| Formula | Space group | Case | Theory | Remark | Result |
|---|---|---|---|---|---|
| Y6Zn5Sn | Immm | Sc_Y (next to 1 Sn, 6 Y and 7 Zn), with 8.33% scandium | r²SCAN+D3(BJ) | - | density of states within about 0.4 eV of the Fermi level 0.653 states/eV per atom |
| MnCoPtGa | - | (110)-oriented film, thickness ≈ 8 Å | DFT (PBEsol) | - | lattice constant a 4.189 Å; lattice constant b 5.924 Å; mean distance to the nearest neighbour 2.499 Å; height between the outermost atoms 6.559 Å |
| Chevrel-phase Mo3Te4 | - | Hf_Mo, on 1 of 12 sublattice sites | HSE06 hybrid DFT | doubtful: the cell isn't fully relaxed | substitution energy -0.89 eV |
| CaPb4Te2Se3 | Cm | - | HSE06 hybrid DFT | - | density 7.276 g/cm³; mean distance to the nearest neighbour 3.043 Å; lattice constant a 14.05 Å; lattice constant b 6.291 Å; lattice constant c 9.924 Å; β of the conventional cell 134.9 ° |